Calculated properties

Calculations on a (110) film of AuInSn2 (about 7 Å thick (on the ordered crystal's own axes), with Ag for the outermost In) with PBEsol (remark: doubtful) yield a work function of 4.46 eV.